Simulation summary

Crystal & Case & Method & Shortest Zr_ads–Ru_surf bond distance [Å] \\
\hline
Zr(NEtMe)4 adsorbed on bare Ru(0001) & coverage 0.63 per nm², intact & vdW-DF2 & 3.01 \\